DFT results

With PBEsol, we obtain for the (010) facet of ordered PbSe0.8Te0.2 (space group Immm) (9.3 Å thick film) an EA of 3.8 eV.
Calculations on the (001) facet of pyrite-type PbO2 (5.4 Å thick film) with PBEsol yield an EA of 6.9 eV.
Calculations on the (010) facet of YScTe3 (space group P2_1/m) (4.2 Å thick film) with optPBE-vdW yield an EA of 4.5 eV.
Calculations on a two-dimensional crystal of SiSbTe3 (space group R-3) (2 layers thick) with rVV10 yield an EA of 4.3 eV.
With rSCAN, we obtain for the (010) facet of Sc2Zr2O7 (space group C2/m) (4.4 Å thick film) an EA of 2.4 eV.
With HISS+SOC, we obtain for the (11-20) facet of ordered Ba2Si0.5Ge0.5 (space group R-3m) (13.9 Å thick film) an EA of 2.4 eV.
With HSE06, we obtain for the (010) facet of ordered CdS0.2Se0.4Te0.4 (space group Cm) (8.8 Å thick film) an EA of 3.9 eV.
Calculations on a two-dimensional crystal of CdBr2 (space group R-3m) (2 layers thick) with r2SCAN+rVV10 yield an EA of 3.8 eV.
With HSE06, we obtain for the (100) facet of InGaBSb3 (space group Imm2) (8.3 Å thick film) (remark: doubtful) an EA of 4.1 eV.
With r2SCAN, we obtain for a two-dimensional crystal of PtSnMoS6 (space group P312) (3 layers thick) an EA of 5.7 eV.
With TASK, we obtain for a two-dimensional crystal of SnSe2 an EA of 4.9 eV.
With HSE06, we obtain for the (100) surface of NaAuO2 (space group Cmcm) (5.4 Å film) an EA of 3.2 eV.
Calculations on the (100) facet of HfS (space group I4_1md) (11.8 Å thick film) with PBEsol yield an EA of 4.2 eV.
Calculations on the (110) facet of RbHgF2Br (space group P2_1/m) (15.6 Å thick film) with HISS yield an EA of 3.7 eV.
Calculations on the (010) facet of NaAuSe2 (space group P2_1/c) (4.2 Å thick film) with r2SCAN yield an EA of 3.5 eV.
With r2SCAN+D3(BJ), we obtain for the (110) surface of fergusonite LuNbO4 (space group C2/c) (14.0 Å film) an EA of 1.8 eV.
Calculations on a two-dimensional crystal of ordered ZrSe1.5Te0.5 with r2SCAN yield an EA of 5.1 eV.
With N12, we obtain for the (11-20) facet of ordered Mg0.5Cd0.25Hg0.25Se (space group P3m1) (4.3 Å thick film) an EA of 3.4 eV.
With PBEsol, we obtain for the (100) surface of TlNbOF4 (space group C2) (4.6 Å film) an EA of 3.9 eV.
With HLE16, we obtain for the (11-20) surface of CsMgTlCl6 (space group P312) (13.3 Å film) an EA of 6.8 eV.
Calculations on the (001) facet of CuWO4 (space group P2_1/c) (7.9 Å thick film) with N12 (remark: not the ground state) yield an EA of 6.6 eV.
Calculations on the (001) facet of KNO2 (space group P2_1/c) (13.4 Å thick film) with HSE12s yield an EA of 1.6 eV.
With r2SCAN, we obtain for the (001) surface of Lu2ZrO5 (space group Cmcm) (5.4 Å film) an EA of 1.3 eV.
With r2SCAN+D4, we obtain for the (100) facet of ordered Ga0.5Al0.5P (space group C2/m) (6.4 Å thick film) an EA of 3.1 eV.